DFT results

- stibnite Sb2S3 (space group Pnma), Ta on Sb's site, on the 4c site with 5 S neighbours at a mean 2.70 Å: DD-RSH-CAM (remark: a lower state may be missing; spin-orbit coupling matters here, and is left out; less sure for a partly filled d or f shell) double donor level (1+/2+) above Ev 1.31 eV, double donor level (1+/2+) below Ec 0.50 eV, transition level (1-/1+) above Ev 1.46 eV, transition level (1-/1+) below Ec 0.35 eV
- V_O near the a-La₂O₃/a-HfO₂ interface, a-La₂O₃ side, 0.5 Å from interface 1, local coordination 1 Hf + 3 La: HISS (remark: one site in one model; the same calculation in HSE06 missed its lab check) Hubbard U of the defect level, U_eff, with q = 0 as the middle charge state 0.69 eV, Hubbard U of the defect level, U_eff, with q = -1 as the middle charge state 0.28 eV
- amorphous In-Ga-Zn oxide (In:Ga:Zn = 1:4:1), Ga atom (bonded to 4 O; 3.18 Å from the defect) at an O vacancy (charge 0; the missing O was bonded to 2 Ga and 1 Zn; nearest metals Zn at 1.3 Å, Ga at 1.5 Å, Ga at 2.9 Å, Ga at 3.2 Å and Ga at 3.3 Å): HSE06 on r2SCAN geometries (remark: such values missed their lab check; a learned potential made the glass) ⁷¹Ga QCC (C_Q) 11.5 MHz
- Ge substituting for Cu at the (101)[010] symmetric tilt grain boundary in θ-CuAl2, one solute atom per 0.92 nm²: RPBE (remark: not checked against measurements; a lower structure of the clean boundary exists) Rice-Wang strengthening energy per solute atom (positive = strengthening, negative = embrittling), solute in its most stable site on either fracture surface -0.87 eV
- SiC (space group P6₃mc), Cr substituting for Si at the Si core of an intrinsic (vacancy-type) Frank partial, 4H polytype, b = 1/4[0001], ξ along ⟨11-20⟩, faulted (0001) plane, lowest-energy core among those searched, 12.3 Å line length per defect: r²SCAN (remark: this method missed its lab check in Si) dislocation binding energy with the Fermi level at the middle of the band gap, positive if attractive, defect charge 0 in the bulk and -1 at the dislocation core 1.26 eV, binding energy to the dislocation in charge state 0 (positive = attractive) 1.15 eV, binding energy to the dislocation in charge state -1 (positive = attractive) 2.17 eV
- Mn at the Ru(0001)/N-terminated wurtzite AlN(0001̄) coincidence interface, most stable solute position, Γ = 1/0.76 atoms/nm², 4:3 interface supercell, twisted by 30°, AlN lattice strained 0.5% and 0.5%: r²SCAN (remark: an idealized interface, with no sites tried inside the AlN) nearest N neighbor distance of the Mn solute 2.53 Å, nearest Ru neighbor distance of the Mn solute 2.57 Å, nearest Al neighbor distance of the Mn solute 2.98 Å, atoms-in-molecules (AIM) charge of the Mn solute atom 0.92 e, magnetic moment of the Mn solute (Hirshfeld) 3.69 μB, Voronoi volume of the Mn solute 13.6 Å³
- InGaZnO₄ with an amorphous structure, reaction Ga-O + HBr → Ga-Br + H-O of one molecule with one Ga-O bond, single reaction site chosen for low E_product, 1.91 Å bond, first shell of attacked Ga: 5 O, of leaving O: 3 Ga, θ at O = 125° and 131° relative to the bond: PBE0-D3(BJ) on r2SCAN+rVV10 geometries (remark: a learned potential made the glass; the molecule falls apart with no barrier) calculated product-state energy gap of the cell at the Gamma point 3.25 eV
- ordered Mg₀.₅Zn₀.₅Se (space group P4̄m2), point defect Fᵢ, alloy with an ordered atomic arrangement: r2SCAN+rVV10 with HSE06 band edges + a polaron self-interaction correction (remark: a lower state may be missing; a charge may not be stable; the host's gap may be too narrow) acceptor level (1-/0) above Ev 0.78 eV, acceptor level (1-/0) below Ec 2.16 eV
- fluorinated α-Al2O3(0001), with 10.2 F per nm², ligand transfer F* + AlCl(CH3)2 → CH3* + AlFCl(CH3), which hands CH3 to a top Al atom (originally bonded to 2 O and 2 F; already with 1 CH3 in place of as many F), 1.37 nm² cell: rev-vdW-DF2//r2SCAN+rVV10 (remark: not checked against measurements; the starting surface has a lower form) adsorption energy before reaction (negative if bound) -1.47 eV, reaction energy to the adsorbed products, referenced to the separated reactants, excluding desorption -0.13 eV
- H-covered Si(110) with one adatom bound to each topmost Si, etch step (*Si)(*SiH)2Si• + SF6(g) → (*Si)(*SiH)2SiF + SF5(g) (the dangling bond taking F from SF6), 1.25 nm² supercell: r2SCAN+rVV10 (remark: its k-points omit Γ, so the gap may be too wide) E_HOMO (slab, before reaction, vs. vacuum) -5.07 eV, lowest unoccupied orbital energy of the initial slab on the absolute vacuum scale -3.87 eV, E_HOMO of the reacted slab (E_vac = 0, any gas product removed) -5.45 eV
- AlP:Ge (F-43m, N_Ge = 3.8×10²⁰ cm⁻³, 1.56% of Al sites), neutral dopants arranged periodically, fixed undoped r2SCAN cell, without spin-orbit interaction: TASK on r2SCAN geometries (remark: not checked against measurements; dopant states pin the Fermi level, so the carrier count is an estimate) Ge contribution to the conduction band minimum 2.0 %, energy of the minority-spin conduction band edge relative to the majority-spin edge 0.016 eV
- ferroelectric o-phase (Pca21) HfO₂ (001) layer between two grounded Ir (110) contacts, 8 cation planes thick, fcc Ir strained to fit the film, abrupt single-domain model, polarization counted from cubic fluorite, polarized from bottom to top, with one O moved from the film's outermost layer into the electrode at the bottom interface, one per 79 Å², neutral cell, planes counted from the interface that the polarization points away from: r2SCAN+rVV10 (remark: not checked against measurements) band shift due to the defect at cation plane 7, relative to EF -0.01 eV, band shift due to the defect at cation plane 8, relative to EF 0.01 eV